Computed values

According to r2SCAN+rVV10, non-crystalline ZnO-Ga2O3 (31.6 mol% Ga2O3, balance ZnO) (remark: a learned potential made the glass) has a harmonic specific heat at 500 K of 0.575 J/(g K) and a harmonic specific heat at 600 K of 0.593 J/(g K).
According to r2SCAN+rVV10, non-crystalline Si0.88Zr0.12OxNy (N/(N+O) = 0.78) (remark: a learned potential made the glass) has a harmonic specific heat at 100 K of 0.169 J/(g K), a harmonic specific heat at 150 K of 0.303 J/(g K), a harmonic specific heat at 200 K of 0.426 J/(g K), a harmonic specific heat at 250 K of 0.533 J/(g K), a harmonic specific heat at room temperature of 0.623 J/(g K) and a harmonic specific heat at 400 K of 0.756 J/(g K).
According to r2SCAN+rVV10, amorphous Si60B32Zr8 oxide (remark: a learned potential made the glass) has a harmonic specific heat at 500 K of 0.949 J/(g K) and a harmonic specific heat at 600 K of 1.02 J/(g K).
At the r2SCAN+rVV10 level, non-crystalline SnO2-In2O3-SiO2-Ga2O3 (17.5 mol% SiO2, 11.7 mol% In2O3 and 5.3 mol% Ga2O3, balance SnO2) (remark: a learned potential made the glass) shows a harmonic specific heat at 100 K of 0.166 J/(g K), a harmonic specific heat at 150 K of 0.248 J/(g K), a harmonic specific heat at 200 K of 0.314 J/(g K), a harmonic specific heat at 250 K of 0.364 J/(g K), a harmonic specific heat at room temperature of 0.401 J/(g K) and a harmonic specific heat at 400 K of 0.451 J/(g K).
At the r2SCAN+rVV10 level, non-crystalline Ta2O5-TiO2-GeO2-Nb2O5 (29.8 mol% TiO2, 28.4 mol% GeO2 and 5 mol% Nb2O5, balance Ta2O5) (remark: a learned potential made the glass) shows a harmonic specific heat at 500 K of 0.442 J/(g K) and a harmonic specific heat at 600 K of 0.460 J/(g K).
At the r2SCAN+rVV10 level, amorphous Al57Ti29Hf14 oxide (remark: a learned potential made the glass) shows a harmonic specific heat at 500 K of 0.710 J/(g K) and a harmonic specific heat at 600 K of 0.743 J/(g K).
According to r2SCAN+rVV10, amorphous Zn40Al31Ga29 oxide (remark: a learned potential made the glass) has a harmonic specific heat at 100 K of 0.229 J/(g K), a harmonic specific heat at 150 K of 0.341 J/(g K), a harmonic specific heat at 200 K of 0.431 J/(g K), a harmonic specific heat at 250 K of 0.501 J/(g K), a harmonic specific heat at room temperature of 0.554 J/(g K) and a harmonic specific heat at 400 K of 0.625 J/(g K).
At the r2SCAN+rVV10 level, amorphous Si64N31H5 at 2.608 g/cm³ (remark: a learned potential made the glass) shows a harmonic specific heat at 500 K of 0.920 J/(g K) and a harmonic specific heat at 600 K of 0.968 J/(g K).
According to r2SCAN+rVV10, amorphous Sb53Te26Se21 (remark: a learned potential made the glass) has a harmonic specific heat at 500 K of 0.216 J/(g K) and a harmonic specific heat at 600 K of 0.217 J/(g K).
According to DFT (r2SCAN), a-B13Co62P25 (remark: a learned potential made the glass) has a harmonic specific heat at 500 K of 0.512 J/(g K) and a harmonic specific heat at 600 K of 0.522 J/(g K).
At the r2SCAN+rVV10 level, non-crystalline Al2O3-SnO2-ZnO (36 mol% ZnO and 24.2 mol% Al2O3, balance SnO2) (remark: a learned potential made the glass) shows a harmonic specific heat at 100 K of 0.192 J/(g K), a harmonic specific heat at 150 K of 0.294 J/(g K), a harmonic specific heat at 200 K of 0.379 J/(g K), a harmonic specific heat at 250 K of 0.445 J/(g K), a harmonic specific heat at room temperature of 0.494 J/(g K) and a harmonic specific heat at 400 K of 0.560 J/(g K).
At the r2SCAN+rVV10 level, non-crystalline Al2O3-SiO2-CaO (28.1 mol% SiO2 and 15.6 mol% CaO, balance Al2O3) (remark: a learned potential made the glass) shows a harmonic specific heat at 500 K of 0.985 J/(g K) and a harmonic specific heat at 600 K of 1.04 J/(g K).
At the r2SCAN+rVV10 level, non-crystalline Se52Si21Te27 (remark: a learned potential made the glass) shows a harmonic specific heat at 500 K of 0.297 J/(g K) and a harmonic specific heat at 600 K of 0.300 J/(g K).
At the r2SCAN+rVV10 level, non-crystalline Ge29Te71 (remark: a learned potential made the glass) shows a harmonic specific heat at 100 K of 0.178 J/(g K), a harmonic specific heat at 150 K of 0.200 J/(g K), a harmonic specific heat at 200 K of 0.209 J/(g K), a harmonic specific heat at 250 K of 0.214 J/(g K), a harmonic specific heat at room temperature of 0.217 J/(g K) and a harmonic specific heat at 400 K of 0.220 J/(g K).
According to r2SCAN+rVV10, non-crystalline Si0.73Ge0.27O2 (remark: a learned potential made the glass; the cells have voids) has a harmonic specific heat at 500 K of 0.828 J/(g K) and a harmonic specific heat at 600 K of 0.879 J/(g K).
According to r2SCAN+rVV10, non-crystalline Ge44Se35Te21 (remark: a learned potential made the glass) has a harmonic specific heat at 500 K of 0.284 J/(g K) and a harmonic specific heat at 600 K of 0.286 J/(g K).